First-principles data

1. first intermediate in the aqueous cleavage of the Si-As bond of SiH2(OH)-AsH2 (a cluster model of arsenic-doped silicon) by water (helped by NH3), 3 further explicit waters, etchant at 1 mol/L, associative path; at this point: adduct: ωB97M-V/SMD//B3LYP-D4 Si-As Wiberg bond order (bond to the leaving group) 0.55, intrinsic atomic orbital charge on the central Si 1.17 e, intrinsic atomic orbital charge on the leaving As -0.45 e